Simulation summary

GGA-PBEsol predicts that a 2D slab of GeSe (-2% biaxial strain in its plane) (remark: doubtful: the k-points may have missed a band edge, or a crossing of bands) has an IP of 4.01 eV.